Crystal, Case, Functional, Cu-Cu bond length (min) [angstrom], Length of the longest copper–copper bond [angstrom], Cu–O(ads) bond length [angstrom]
bare Cu(111) slab, "surface Cu atom (bonded to 9 Cu, and to O of the adsorbate; level with the adsorbate-free surface's top heavy atom; one of 3 alike) beside intact adsorbed OCH3, coverage 1.14 per nm²", r2SCAN+rVV10, 2.46, 2.67, 2.00